Calculated properties

Crystal & Symmetry & Functional & Remark & Result \\
\hline
CuC$_{3}$N$_{3}$H$_{4}$Br & No. 2 & r2SCAN+rVV10 & without LO-TO splitting & ω$_{max}$(Γ) 3259 cm⁻¹ \\
HoTe$_{3}$ & No. 63 & DFT (r2SCAN) & - & Δ$_{SC}$ (no 4f moments) 0.26 meV; relative spread of the superconducting gap, neglecting 4f magnetic moments 68 %; superconducting penetration depth λ$_{L}$ (4f moments omitted) 42 nm; superconducting coherence length without 4f magnetic moments 750 nm; renormalized Sommerfeld coefficient γ$_{0}$(1 + λ$_{ep}$) 2.9 mJ/(K² mol of formula units); DOS at E$_{F}$ summed over both spin channels 0.19 per eV per atom \\